Calculated properties

amorphous 3:2:1 indium-gallium-zinc oxide, Ga atom (neighbours O at 1.82, 1.84, 1.88 and 1.88 Å; nearest metal In at 3.26 Å; 2.66 Å from the defect) at interstitial H (charge +1; as a hydroxyl; nearest metals Ga at 2.3 Å, Zn at 2.5 Å, Ga at 2.7 Å, In at 2.7 Å and Ga at 3.0 Å) by LAK on r2SCAN geometries (remark: such values missed their lab check; a learned potential made the glass) => ⁷¹Ga quadrupolar coupling constant C_Q 16.0 MHz, EFG asymmetry parameter η 0.61
amorphous Ga-Zn oxide (Ga:Zn = 5:1), Ga atom (bonded to 5 O; 2.92 Å from the defect) at interstitial H (charge -1; as a hydroxyl; nearest metals Ga at 2.3 Å, Ga at 2.5 Å, Ga at 2.6 Å, Zn at 2.7 Å and Ga at 2.9 Å) by HSE06 on r2SCAN geometries (remark: such values missed their lab check; a learned potential made the glass; metals trap two of the electrons) => ⁷¹Ga quadrupolar coupling constant C_Q -13.8 MHz
amorphous 2:3:1 indium-gallium-zinc oxide, Ga atom (bonded to 4 O at 1.83 to 1.95 Å), defect-free, quenched sample 6 by HSE06 on r2SCAN geometries (remark: such values missed their lab check; a learned potential made the glass) => ⁷¹Ga quadrupolar coupling constant C_Q 21.2 MHz
amorphous In-Ga oxide (In:Ga = 1:5), Ga atom (bonded to 4 O; to 5 O without the defect; 2.05 Å from the defect) at an O vacancy (charge +2; the missing O was bonded to 3 Ga; nearest metals Ga at 1.8 Å, Ga at 2.0 Å, Ga at 2.3 Å, Ga at 2.5 Å and Ga at 3.2 Å) by DFT-r2SCAN (remark: such values missed their lab check; a learned potential made the glass; includes a lasting rearrangement of the glass; the sign means little, as η is near 1) => ⁷¹Ga quadrupolar coupling constant C_Q -21.9 MHz, EFG asymmetry parameter η 0.96
amorphous In-Ga-Zn oxide (In:Ga:Zn = 1:4:1), Ga atom (bonded to 4 O; 3.77 Å from the defect) at an O vacancy with one H 2.6 Å away (charge -1; as H on metal; the missing O was bonded to 1 In and 2 Ga; the metals nearest to the vacant site are Ga at 1.4 Å, In at 1.9 Å, Ga at 2.1 Å, Zn at 3.1 Å and Ga at 3.4 Å) by HSE06 on r2SCAN geometries (remark: such values missed their lab check; a learned potential made the glass; metals trap two of the electrons, and in HSE06 such forms are almost never as stable as charge +1; the sign means little, as η is near 1) => ⁷¹Ga quadrupolar coupling constant C_Q -19.8 MHz
amorphous Ga2O3, Ga atom (bonded to 4 O; 3.88 Å from the defect) at an O vacancy with one H 2.1 Å away (charge -1; as H on metal; the missing O was bonded to 3 Ga; the metals nearest to the vacant site are Ga at 1.4 Å, Ga at 1.6 Å, Ga at 2.2 Å, Ga at 3.2 Å and Ga at 3.6 Å) by DFT-r2SCAN (remark: such values missed their lab check; a learned potential made the glass; metals trap two of the electrons; the sign means little, as η is near 1) => ⁷¹Ga quadrupolar coupling constant C_Q 24.9 MHz, EFG asymmetry parameter η 0.95
a-Ga-Zn-O (cation ratio Ga:Zn = 1:1), Ga atom (with a share of the trapped electrons; neighbours O at 1.87, 1.93 and 2.02 Å; nearest metal Zn at 2.50 Å; 1.72 Å from the defect) at an O vacancy holding one H (charge -1; as H on metal; the missing O was bonded to 2 Ga and 1 Zn; nearest metals Zn at 1.7 Å, Ga at 1.7 Å, Ga at 2.1 Å, Zn at 3.4 Å and Ga at 3.5 Å) by LAK on r2SCAN geometries (remark: such values missed their lab check; a learned potential made the glass; metals trap two of the electrons) => ⁷¹Ga quadrupolar coupling constant C_Q -36.3 MHz, EFG asymmetry parameter η 0.54
amorphous 3:1:2 indium-gallium-zinc oxide, Ga atom (bonded to 4 O; 2.25 Å from the defect) at interstitial H (charge -1; as a hydroxyl; nearest metals Ga at 2.3 Å, In at 2.6 Å, In at 2.8 Å, In at 2.8 Å and Ga at 3.0 Å) by HSE06 on r2SCAN geometries (remark: such values missed their lab check; a learned potential made the glass; it may ionize in a larger cell; metals trap two of the electrons, and in HSE06 such forms are almost never as stable as charge +1) => ⁷¹Ga quadrupolar coupling constant C_Q -17.1 MHz
a-In-Ga-O (cation ratio In:Ga = 1:2), Ga atom (bonded to 4 O; 3.10 Å from the defect) at interstitial H (charge -1; as a hydroxyl; nearest metals Ga at 2.4 Å, Ga at 2.6 Å, In at 2.6 Å, Ga at 2.7 Å and In at 3.0 Å) by DFT-r2SCAN (remark: such values missed their lab check; a learned potential made the glass; metals trap two of the electrons, and in HSE06 such forms are almost never as stable as charge +1) => ⁷¹Ga quadrupolar coupling constant C_Q 15.5 MHz, EFG asymmetry parameter η 0.55
amorphous In-Ga-Zn oxide (In:Ga:Zn = 1:3:6), Ga atom (bonded to 4 O at 1.85 to 1.92 Å), defect-free, quenched sample 6 by DFT-r2SCAN (remark: such values missed their lab check; a learned potential made the glass) => ⁷¹Ga quadrupolar coupling constant C_Q 21.9 MHz, EFG asymmetry parameter η 0.61
a-In-Ga-O (cation ratio In:Ga = 1:1), Ga atom (bonded to 4 O; 3.00 Å from the defect) at an O vacancy (charge 0; the missing O was bonded to 1 In and 2 Ga; nearest metals In at 1.5 Å, Ga at 1.8 Å, Ga at 2.5 Å, Ga at 3.0 Å and Ga at 3.6 Å) by LAK on r2SCAN geometries (remark: such values missed their lab check; a learned potential made the glass) => ⁷¹Ga quadrupolar coupling constant C_Q -5.9 MHz
amorphous Ga-Zn oxide (Ga:Zn = 2:1), Ga atom (bonded to 4 O; 2.96 Å from the defect) at interstitial H (charge -1; as H on metal; nearest metals Ga at 1.6 Å, Ga at 2.5 Å, Ga at 2.9 Å, Ga at 3.0 Å and Ga at 3.2 Å) by HSE06 on r2SCAN geometries (remark: such values missed their lab check; a learned potential made the glass; usually not the lowest form at this charge) => ⁷¹Ga quadrupolar coupling constant C_Q -19.5 MHz
amorphous 1:2:1 indium-gallium-zinc oxide, Ga atom (bonded to 5 O; 3.93 Å from the defect) at an O vacancy holding two H (charge 0; as two H on metals; the missing O was bonded to 2 Ga and 1 Zn; nearest metals Zn at 1.7 Å, Ga at 1.9 Å, Ga at 2.1 Å, Ga at 3.1 Å and Zn at 3.3 Å) by HSE06 on r2SCAN geometries (remark: such values missed their lab check; a learned potential made the glass) => ⁷¹Ga quadrupolar coupling constant C_Q 10.7 MHz
a-In-Ga-O (cation ratio In:Ga = 2:1), Ga atom (bonded to 4 O; 2.89 Å from the defect) at interstitial H (charge -1; as a hydroxyl; nearest metals In at 2.5 Å, Ga at 2.7 Å, In at 2.8 Å, In at 2.8 Å and Ga at 2.9 Å) by DFT-r2SCAN (remark: such values missed their lab check; a learned potential made the glass; it may ionize in a larger cell; metals trap two of the electrons, and in HSE06 such forms are almost never as stable as charge +1; includes a lasting rearrangement of the glass) => ⁷¹Ga quadrupolar coupling constant C_Q -16.3 MHz, EFG asymmetry parameter η 0.52
a-Ga-Zn-O (cation ratio Ga:Zn = 1:5), Ga atom (bonded to 4 O; 3.99 Å from the defect) at an O vacancy holding two H (charge 0; as two H on metals; the missing O was bonded to 4 Zn; nearest metals Zn at 2.0 Å, Zn at 2.1 Å, Zn at 2.4 Å, Zn at 2.8 Å and Zn at 2.9 Å) by HSE06 on r2SCAN geometries (remark: such values missed their lab check; a learned potential made the glass; includes a lasting rearrangement of the glass) => ⁷¹Ga quadrupolar coupling constant C_Q -11.8 MHz
amorphous 1:1:2 indium-gallium-zinc oxide, Ga atom (bonded to 4 O; 3.57 Å from the defect) at an O vacancy with one H 3.1 Å away (charge -1; as H on metal; the missing O was bonded to 2 Ga and 1 Zn; the metals nearest to the vacant site are In at 1.8 Å, Zn at 2.1 Å, Ga at 2.7 Å, In at 3.0 Å and Ga at 3.1 Å) by DFT-r2SCAN (remark: such values missed their lab check; a learned potential made the glass; it may ionize in a larger cell; metals trap two of the electrons, and in HSE06 such forms are almost never as stable as charge +1) => ⁷¹Ga quadrupolar coupling constant C_Q 20.6 MHz, EFG asymmetry parameter η 0.34
amorphous In-Ga-Zn oxide (In:Ga:Zn = 10:1:1), Ga atom (with a share of the trapped electrons; neighbours O at 1.88, 1.89 and 1.89 Å; nearest metal In at 2.75 Å; 1.5 Å from the defect) at an O vacancy (charge 0; the missing O was bonded to 2 In and 1 Ga; nearest metals Ga at 1.5 Å, In at 1.6 Å, In at 2.3 Å, In at 3.2 Å and In at 3.5 Å) by DFT-r2SCAN (remark: such values missed their lab check; a learned potential made the glass) => ⁷¹Ga quadrupolar coupling constant C_Q -8.2 MHz, EFG asymmetry parameter η 0.69
a-In-Ga-O (cation ratio In:Ga = 3:1), Ga atom (neighbours O at 1.86, 1.87, 1.97 and 2.01 Å; H at 1.69 Å; nearest metal In at 3.19 Å; 1.69 Å from the defect) at an O vacancy holding one H (charge +1; as H on metal; the missing O was bonded to 3 In and 1 Ga; nearest metals Ga at 1.8 Å, In at 2.2 Å, In at 2.3 Å, In at 2.8 Å and Ga at 3.4 Å) by LAK on r2SCAN geometries (remark: such values missed their lab check; a learned potential made the glass) => ⁷¹Ga quadrupolar coupling constant C_Q -18.1 MHz, EFG asymmetry parameter η 0.88